Relaxed structures from a DFT study of the aqueous cleavage of the Si-H bond of SiF3-H by acid hydrolysis with H3O⁺; 3 further explicit waters

They can include metastable forms and fragments. Learned potentials proposed many of the starting structures.

The reactants' complex (3 F, 10 H, 4 O and 1 Si atoms, charge +1, singlet), relaxed in B3LYP-D4 in a continuum of water:
18
pbc="F F F"
F -2.317 -0.888 -2.704
Si -1.903 -0.721 -1.166
F -0.577 -1.595 -1.031
F -1.528 0.823 -1.037
H -3.012 -1.157 -0.342
O 1.262 0.523 1.072
O 0.94 2.5 -0.536
O 2.397 -1.308 -0.325
O -1.143 -0.405 1.461
H 1.146 1.333 0.453
H 0.333 0.174 1.284
H 1.74 -0.211 0.536
H 0.072 2.368 -0.953
H 0.881 3.366 -0.098
H 1.681 -1.818 -0.74
H 2.898 -1.954 0.2
H -1.719 0.202 1.956
H -1.151 -1.233 1.97

The products' complex (3 F, 10 H, 4 O and 1 Si atoms, charge +1, singlet), relaxed in B3LYP-D4 in a continuum of water:
18
pbc="F F F"
F 0.818 -0.293 3.438
Si 1.258 -0.754 1.987
F 1.288 -2.341 2.005
F 2.758 -0.282 1.78
H 2.824 -2.308 -0.649
O -2.016 1.483 0.908
O 0.24 -0.142 0.934
O 0.304 0.009 -1.687
O -1.812 1.531 -1.56
H -1.976 1.52 -0.496
H -2.821 1.042 1.229
H 2.333 -1.861 -1.021
H -1.271 0.883 1.138
H 0.341 -0.149 -0.067
H 1.099 0.438 -2.047
H 0.225 -0.836 -2.162
H -1.011 0.93 -1.726
H -2.582 1.131 -2.003

An intermediate (3 F, 10 H, 4 O and 1 Si atoms, charge +1, singlet), relaxed in B3LYP-D4 in a continuum of water:
18
pbc="F F F"
F -3.621 0.53 1.884
Si -2.073 0.69 1.292
F -2.401 2.082 0.524
F -2.187 -0.611 0.326
H -1.432 0.606 2.606
O 1.515 -1.024 1.177
O -0.275 0.944 0.626
O 0.185 0.723 -2.042
O 1.477 -1.38 -1.359
H 1.183 -1.774 1.7
H 2.371 -0.783 1.568
H 0.384 0.272 0.944
H -0.156 0.982 -0.361
H -0.59 0.563 -2.608
H 0.989 -0.543 -1.709
H 0.702 1.416 -2.487
H 2.373 -1.403 -1.743
H 1.558 -1.289 -0.337

An intermediate (3 F, 10 H, 4 O and 1 Si atoms, charge +1, singlet), relaxed in B3LYP-D4 in a continuum of water:
18
pbc="F F F"
F 1.017 -0.254 3.697
Si -0.009 -0.512 2.376
F -1.05 -0.751 0.967
F 0.715 -1.938 2.028
H -1.215 -0.492 3.214
O -0.424 -1.75 -1.247
O 0.61 0.84 1.571
O 0.409 0.298 -2.545
O -0.012 1.962 -0.557
H -0.695 -1.369 -0.341
H -1.213 -2.142 -1.666
H -0.096 -0.971 -1.83
H -0.962 2.183 -0.544
H 1.297 1.336 2.044
H -0.094 0.512 -3.351
H 1.342 0.243 -2.819
H 0.23 1.46 0.346
H 0.15 1.346 -1.343

An intermediate (3 F, 10 H, 4 O and 1 Si atoms, charge +1, singlet), relaxed in B3LYP-D4 in a continuum of water:
18
pbc="F F F"
F -1.5 -0.39 -0.952
Si -0.2 0.608 -1.446
F 0.937 -0.541 -1.066
F -0.29 0.143 -3.041
H -0.999 1.838 -1.583
O -1.367 -2.079 0.967
O 0.055 1.164 0.418
O 1.364 1.736 -1.874
O 0.459 -0.851 2.218
H -0.604 -1.665 1.538
H -1.472 -1.48 0.164
H -1.086 -2.96 0.655
H 1.339 -1.266 2.202
H -0.643 1.737 0.778
H 1.253 2.694 -1.745
H 2.225 1.495 -1.488
H 0.257 0.473 1.104
H 0.272 -0.653 3.152
